DFT results

TiWNi6 in P-6m2 by r2SCAN, from the Fermi surface -> average Drude plasma frequency 3.16 eV
monoclinic CsV2O5 in P2_1/c, monoclinic by r2SCAN+U -> total magnetic moment per atom 0.00 μ_B/atom
rhombohedral KNaLiAs in R3m, rhombohedral, temperature: 300 by Boltzmann equation in PET-MAD, on a structure that the potential relaxed and DFT didn't -> relative coherence contribution to the lattice thermal conductivity at 300 K (BTE, machine-learned potential) 5.74 %, 4-phonon scattering normalised by total scattering for heat-transporting modes at 300 K (phonon Boltzmann equation, MLFF) 23.7 %, phonon mean free path at 50% cumulative lattice thermal conductivity at 300 K (BTE, machine-learning potential) 15.1 nm, a-axis lattice thermal conductivity at 300 K (BTE, machine-learned potential) 2.00 W/m·K, κph,b (300 K, MLIP + BTE) 2.00 W/m·K, κph ∥ c (300 K, BTE, ML potential) 0.82 W/m·K
MgCdSe4 in R-3 by r2SCAN+rVV10 -> V/N 23.3 Å³ per atom
cubic Ba2ZrPoO6 in Fm-3m, cubic by r²SCAN -> formation energy from the elements -2.75 eV/atom
Mg2Al7O in R-3m by r²SCAN -> total magnetic moment per atom 0.00 μ_B/atom
monoclinic PdRe2O8 in C2/c, monoclinic by HSE -> computed Eg^dir 3.10 eV
orthorhombic Au5Si3 in Pnc2, orthorhombic, start: r²SCAN by G0W0@r2SCAN -> excited-electron lifetime at 2 eV from one-shot GW 12.3 fs, single-shot GW inelastic MFP of excited electrons at 2 eV 7.4 nm, G0W0 hole lifetime at 2 eV 9.3 fs, hole λ_inel (2 eV, G₀W₀) 4.2 nm, single-shot GW inelastic MFP of excited electrons at 5 eV 1.4 nm
cubic Nd3Th in Pm-3m, cubic by linear response in r2SCAN -> λep 1.20
cubic ReRu3Si4 (211) surface in Im-3m, cubic by r²SCAN -> surface energy 2.26 J m-2
tetragonal Be2H2Se in I-42d, tetragonal by TASK -> computed VBM–CBM gap 5.50 eV
Cu2Be13Te14 in P2221, (010) surface by r2SCAN+rVV10 -> surface energy 0.66 J m-2
cubic Cs2CuSbCl6, temperature: 300, bands: hse06, carriers: electrons, doping: 19 by AMSET without the carriers' screening of phonons (r2SCAN's bands fitted to HSE06's, with spin-orbit coupling) -> thermoelectric power from AMSET for 10¹⁹ electrons/cm³ at 300 K -271 μV K⁻¹, peak n-type thermoelectric power factor S²σ at 300 K from AMSET 3.8 μW/(cm K²), n-type PF_max at 300 K (AMSET, best axis) 3.8 μW/(cm K²), ratio of the maximum n-type power factor along the best axis to the worst-axis power factor at the same carrier concentration (AMSET, 300 K) 1.0, peak dimensionless figure of merit for electron carriers at 300 K with an assumed phonon thermal conductivity κph 0.10
trigonal LaHfTaO6 in P312, trigonal by r2SCANh -> total magnetic moment per atom 0.00 μ_B/atom
Y2BiTe4 in Imma by r2SCAN+rVV10 -> formation energy from the elements -1.15 eV/atom
Ba4LaO4 in I4/m, (211) surface by r²SCAN -> surface energy 0.35 J m-2
orthorhombic CaPbCu2SnTe4 in F222, orthorhombic by HSE -> computed VBM–CBM gap 0.40 eV
CaPd4As2 in P42/mnm by r²SCAN -> computed VBM–CBM gap 0.00 eV
rhombohedral NaNiAl4As2 in R-3m, rhombohedral by r²SCAN -> calculated density 3.74 g cm⁻³, decomposition energy ΔEd (compound minus competing phases) -21 meV per atom, cohesive energy per atom 3.83 eV/atom, N(EF) 0.12 per eV per atom
ScInTeSe in R3m, (0001) surface by r²SCAN -> surface energy 0.13 J m-2
trigonal Na2V3O7 in P-3, trigonal by r2SCAN+U -> calculated density 3.18 g cm⁻³, decomposition energy ΔEd (compound minus competing phases) 13 meV per atom
rhombohedral Rb8In27Sb19 in R3, rhombohedral by r2SCAN+rVV10 -> calculated density 5.44 g cm⁻³, decomposition energy ΔEd (compound minus competing phases) 3 meV per atom, cohesive energy per atom 2.74 eV/atom
CrZrV2O6 in R3 by HSE -> full-QHA orientation-averaged linear expansion coefficient αL at 300 K with the HSE06 hybrid functional 5.5 ppm/°C, absolute ratio of negative- to positive-Grüneisen mode contributions to thermal expansion at 300 K (HSE06) 1 %
tetragonal ZnGa2GeAs4 in I-42m, tetragonal, start: r²SCAN, carriers: electrons by G0W0@r2SCAN, with spin-orbit coupling where it matters, at 300 K -> n-type DOS effective mass md* at the G₀W₀ level 0.08 m_0
La3Ge4Si2N11 in P4bm by r²SCAN -> V/N 13.6 Å³ per atom
CaMgSn2O6 in R3, (10-17) surface by r²SCAN -> surface energy 1.15 J m-2
cubic NaLiAu4 in F-43m, cubic by r²SCAN -> formation energy from the elements -0.37 eV/atom
orthorhombic IrTe3 in Pnnm, orthorhombic by r2SCAN+rVV10 -> calculated density 9.24 g cm⁻³, decomposition energy ΔEd (compound minus competing phases) -11 meV per atom, cohesive energy per atom 4.06 eV/atom [measured: IrTe3 (phase not stated): density = 9.5 g/cm³ (298 K)]
tetragonal CdCr2Te3 in I-4m2, tetragonal by r2SCAN+rVV10 -> largest local moment 3.70 μB, spontaneous magnetization 0.49 T, absolute value of the spin polarization at EF 100 %, energetic preference for ferromagnetism over the lowest-lying alternative ordering 20 meV per magnetic atom
orthorhombic RbGaSb4 in Pnma, orthorhombic, temperature: 300, bands: hse06, carriers: holes, doping: 19 by strained cells' stresses (r2SCAN+rVV10) -> longitudinal elastic constant cl (input to AMSET) 50 GPa
NiTiGe2O7 in P1 by r2SCAN+U -> energetic preference for ferromagnetism over the lowest-lying alternative ordering -0.6 meV per magnetic atom
monoclinic Cu2ZnNiO4 in C2/m, monoclinic by r2SCAN+U -> bulk modulus B 170 GPa